Computed values

| crystal | functional | energy relative to the initial configuration [eV] |
|---|---|---|
| HfO2: monoclinic HfO2 with 1 F and 2 H added, in charge state +1, structure d5f4a6 | PBEsol | -0.80 |
| Si: silicon with 2 Si removed, in charge state +1, structure 5427f2 | PBEsol | -1.27 |
| Cu: the Cu(111) surface with 1 Cl, 2 O and 1 H added, structure b113ee | PBEsol | -0.80 |
| C: diamond with 1 N, 2 Si and 1 H added, and 4 C removed, in charge state −1, structure 365061 | PBEsol | 0.36 |
| Ge: the Ge(001) surface with 3 P and 3 H added, structure bea7df | PBEsol | -0.16 |
| SiC: 4H-SiC with 1 B, 2 C and 1 O added, and 1 Si removed, in charge state −1, structure 45c04e | PBEsol | -1.73 |
| SiO2: α-quartz with 2 N, 1 P and 1 H added, and 1 O and 1 Si removed, in charge state +1, structure 0deffc | PBEsol | -2.60 |
| GaN: the GaN(10−10) surface with 1 Mg and 1 O added, structure 3e9b0d | DFT-r2SCAN | -1.27 |